Task: estimate the hybrid DFT (HSE06) result for a (100)-oriented surface of Fe3C-type Pt3Si (d_slab = 11.0 Å) (remark: doubtful: it includes the strain energy of another functional's geometry).
Answer: E_surf 1.81 J/m²

Q: What does DFT (r2SCAN) give for Sb substituting for Ca in CaCu2O3 (space group Pmmn) (1 in 8) (remark: doubtful)?
A: The substitution energy E_sub is 4.83 eV.

Task: estimate the DFT (r2SCAN) result for Y8As3Te4Se (space group R-3m).
Answer: cell length a 8.385 Å and length of lattice vector c 21.21 Å

Task: estimate the DFT (PBEsol) result for a (110) film of ThIrBi (about 7 Å thick).
Answer: cell length a 4.787 Å, unit cell dimension b 6.770 Å, mean nearest-neighbour distance 2.827 Å and height difference Δz between the highest and lowest atoms 5.115 Å

Task: estimate the SG4 result for a neutral Sn vacancy (site 5 of 6) in Sn6GeSi5 (space group P3m1) (36-atom cell, from the pure elements) (remark: doubtful: it includes the strain energy of another functional's geometry).
Answer: energy of formation 3.24 eV

Q: What does DFT (LDA) give for a (110)-oriented surface of AgMgCl3 (space group P21/m, #11) (d_slab = 13.1 Å)?
A: The calculated Eg is 2.51 eV.

Task: estimate the HISS+SOC result for a (010)-cut slab of CuAl2 (~8 Å thick ({110} of the parent cubic lattice), outermost Cu replaced by Co).
Answer: workfunction 4.29 eV

Q: What does DFT (PBEsol) give for the (001) surface of FeAl3 (space group P42/mnm) (12.6 Å film)?
A: The VBM depth below vacuum is 3.93 eV.